We ran DFT-PBEsol on ScIn2S4Br (C2/m) (on the lattice of ScBi2S4Br) (remark: doubtful: it relaxed to a cell whose proportions differ from the given one's by over 8%; without LO-TO splitting) and found that its top optical phonon is 273 cm-1.
When hexagonal titanium monoselenide (TiSe) (No. 194) (under uniaxial strain of -1% in the [0001] direction) is calculated with DFT-PBEsol (remark: without LO-TO splitting), the top optical phonon is 279 cm-1.
When tetragonal La$_2$AsTe (No. 123) is calculated with DFT (LDA) (remark: without LO-TO splitting), the top optical phonon is 183 cm-1.
When tetragonal RbCl$_2$ (No. 139) is calculated with DFT-PBEsol (remark: without LO-TO splitting), the top optical phonon is 356 cm-1.
We ran DFT-PBEsol on LaNi2As2 (I4/mmm) (+0.75% biaxial strain in the (001) plane) (remark: without LO-TO splitting) and found that its top optical phonon is 244 cm-1.
We ran PET-OMAD-S (machine-learned potential) on CrB-type YGe (No. 63) ((001) in-plane biaxial strain of +0.8%) (remark: without LO-TO splitting) and found that its top optical phonon is 206 cm-1.
We ran DFT-HSE06 on gamma′-Ni3Al (Pm-3m) (+0.8% biaxial strain in the (001) plane) (remark: without LO-TO splitting) and found that its top optical phonon is 332 cm-1.
When tetragonal Fr$_2$BaCl$_4$ (No. 139) is calculated with DFT-r2SCAN (remark: without LO-TO splitting), the top optical phonon is 228 cm-1.